DFT results

According to DFT-PBEsol, a neutral Zn antisite on the Al site (Zn(Al)) (6-fold site) in Y3Zn2Al7 [R-3m] (48-atom cell, from the pure elements) has an energy of formation of -0.04 eV.

According to DFT (LDA), a (101)-oriented surface of Ca3Ga2O6 [I4/mmm] (11.1 Å film) has a calculated E_gap of 1.70 eV.

At the DFT (r2SCAN) level, a thin film exposing the (110) face of CaLaCuGa (about 10 Å thick, with Ba for the outermost Ca) shows a workfunction of 2.27 eV.

According to DFT (r2SCAN), YbPdTl [P31m] (remark: doubtful) has a lattice constant a of 7.749 Å.

According to BEEF-vdW, a neutral Sc antisite on the Se site (Sc(Se)) (5-fold site) in La3Y3ScSe8 [R-3m] (30-atom cell) has an electronic density of states near the Fermi level (within about 0.4 eV) of 0.637 states/eV per atom.

At the TASK level, SnGe5SSe5 [Pm] shows a calculated E_gap of 0.61 eV.

According to r2SCAN+rVV10, a neutral Zr self-interstitial (Zr(i)) in ZrPd5As [P4/mmm] (28-atom cell) has an electronic density of states near the Fermi level (within about 0.4 eV) of 0.461 states/eV per atom.

According to hybrid DFT (HSE06), a neutral missing Ni atom (v(Ni)) in Ni2AuIn [P4/mmm] (32-atom cell, from the pure elements) (remark: doubtful: it includes the strain energy of another functional's geometry) has an energy of formation of 0.49 eV.